AsIn7P4Sb2 in Cm, #8, N atom occupying a P lattice site (site 2 of 4), 1 in 12 | r2SCAN0 | calculated largest energy gap near the Fermi level 1.040 eV | calculated energy gap between occupied and unoccupied states 1.040 eV
Cr2MnSe6Ti in R3, #146 | B3PW91 | calculated largest energy gap near the Fermi level 0.937 eV | calculated energy gap between occupied and unoccupied states 0.937 eV | highest spin moment of any atom 4.348 μB
Cd5STe5Zn in P3m1, #156, In atom occupying a Cd lattice site (site 4 of 5), 1 in 15 | HSEsol | calculated largest energy gap near the Fermi level 0.424 eV | calculated energy gap between occupied and unoccupied states 0.000 eV
zinc-blende boron nitride, Pt atom occupying a B lattice site, 1 in 27 | DD-RSH-CAM (remark: doubtful: the moment doesn't fit the electron count, so bands are partly filled on this k-mesh) | calculated largest energy gap near the Fermi level 1.942 eV | calculated energy gap between occupied and unoccupied states 0.000 eV | net spin magnetic moment per cell 1.25 μB | highest spin moment of any atom 0.646 μB [measured: undoped BN (cubic, F-43m): band gap = 6.4 eV]
GaO3Y in C2/c, #15 | SOGGA | calculated largest energy gap near the Fermi level 3.234 eV | calculated energy gap between occupied and unoccupied states 3.234 eV
Al2As4Ga3P in P1, #1, neutral As-site vacancy (site 1 of 4), 30-atom cell | r2SCAN+rVV10 (remark: doubtful: the moment doesn't fit the electron count, so bands are partly filled on this k-mesh) | calculated largest energy gap near the Fermi level 0.213 eV | calculated energy gap between occupied and unoccupied states 0.000 eV
InGaAl4P6 in P3m1 | B3PW91 | calculated largest energy gap near the Fermi level 2.288 eV | calculated energy gap between occupied and unoccupied states 2.288 eV
pyrite-type stannic oxide in Pa-3, #205, Mo atom occupying a Sn lattice site, 25% Mo | HSE (remark: doubtful) | calculated largest energy gap near the Fermi level 1.401 eV [measured: SnO2 (P42/mnm): band gap = 3.5 eV (n-type electrode)]
BeS2Se2Zn3 in Cmm2, #35, neutral Se-site vacancy, 32-atom cell | DD-r2SCANH | calculated largest energy gap near the Fermi level 3.542 eV | calculated energy gap between occupied and unoccupied states 3.542 eV
Cu2Hf3In2Se8 in P-1, #2, As atom occupying a Se lattice site (site 3 of 4), 1 in 16 | r²SCAN | calculated largest energy gap near the Fermi level 0.661 eV | calculated energy gap between occupied and unoccupied states 0.000 eV
C4HfSiTi2 in P3m1, #156, Zr atom occupying a Ti lattice site (site 1 of 2), 1 in 8 | HSE | calculated largest energy gap near the Fermi level 1.481 eV | calculated energy gap between occupied and unoccupied states 1.481 eV
As3Ga5In2P4 in Cm, #8, Zn atom occupying a Ga lattice site (site 2 of 5), 1 in 10 | HLE16 | calculated largest energy gap near the Fermi level 1.078 eV | calculated energy gap between occupied and unoccupied states 0.000 eV
AgCuGeHgS4 in I-4, #82, Zn atom occupying a Cu lattice site, 1 in 4 | HSE | calculated largest energy gap near the Fermi level 0.938 eV | calculated energy gap between occupied and unoccupied states 0.000 eV
Al4BaO7 in Pmn21, #31 | GW (G0W0 from r2SCAN) | calculated largest energy gap near the Fermi level 7.045 eV | calculated energy gap between occupied and unoccupied states 7.045 eV
GaIn7P7Sb in Cm, #8 | CAM-B3LYP | calculated largest energy gap near the Fermi level 2.902 eV | calculated energy gap between occupied and unoccupied states 2.902 eV
two-layer pseudowollastonite (CaSiO3) in C2/c, Zr substituting for Ca (site 2 of 2), 1 in 6 | r2SCANh | calculated largest energy gap near the Fermi level 5.117 eV | calculated energy gap between occupied and unoccupied states 0.876 eV | net spin magnetic moment per cell 2 μB | highest spin moment of any atom 1.355 μB
CaCs2F6Mn in Fm-3m, #225 | DD-PBE0 | calculated largest energy gap near the Fermi level 8.573 eV | calculated energy gap between occupied and unoccupied states 8.573 eV | highest spin moment of any atom 4.523 μB
Pd3Se4Tl2 in Fmmm, #69, In atom occupying a Tl lattice site, 1 in 8 | HSE | calculated largest energy gap near the Fermi level 0.801 eV | calculated energy gap between occupied and unoccupied states 0.801 eV
As2GaIn2Sb in I-4m2, #119 | HSE | calculated largest energy gap near the Fermi level 0.215 eV | calculated energy gap between occupied and unoccupied states 0.215 eV
BS2 (boron disulfide) in P21/c, #14, Ga atom occupying a B lattice site (site 1 of 2), 1 in 16 | r2SCAN+D3(BJ)-ATM | calculated largest energy gap near the Fermi level 2.665 eV | calculated energy gap between occupied and unoccupied states 2.665 eV
CdMg2O4Zn in P4/mmm, #123, neutral Zn-site vacancy, 32-atom cell | GGA-PBEsol (remark: doubtful: the moment doesn't fit the electron count, so bands are partly filled on this k-mesh) | calculated largest energy gap near the Fermi level 1.472 eV | calculated energy gap between occupied and unoccupied states 0.000 eV
CsB3H8 in Cmcm | LDA | calculated largest energy gap near the Fermi level 5.644 eV | calculated energy gap between occupied and unoccupied states 5.644 eV
Ge2N2O in Cm | mBEEF | calculated largest energy gap near the Fermi level 3.329 eV | calculated energy gap between occupied and unoccupied states 3.329 eV
Sr2TeI2 in P-3m1, Se substituting for Te, 1 in 7 | HSE06+D3(BJ) | calculated largest energy gap near the Fermi level 3.562 eV | calculated energy gap between occupied and unoccupied states 3.562 eV